| Compound | Case | Functional | Remark | Result |
|---|---|---|---|---|
| Mo-for-Ni substitution in amorphous Ni50Ta50 | mean over sites | RPBE on r²SCAN geometries | not checked against measurements; a learned potential made the glass; only 2 sites gave a value; sites were chosen for an easy hop of the host's atom | binding energy to a neighboring Ni vacancy (positive = attractive) 0.21 eV |
| Cu-for-Ni substitution in amorphous Ni55W45 | mean over sites | r2SCAN meta-GGA | not checked against measurements; a learned potential made the glass; only 1 site gave a value; sites were chosen for an easy hop of the host's atom | binding energy to a neighboring Ni vacancy (positive = attractive) -0.16 eV; jump barrier into an adjacent nickel vacancy 1.78 eV |
| Rh-for-Ni substitution in amorphous Ni55W45 | mean over sites | PBEsol on r²SCAN geometries | not checked against measurements; a learned potential made the glass; sites were chosen for an easy hop of the host's atom | binding energy to a neighboring Ni vacancy (positive = attractive) 0.05 eV |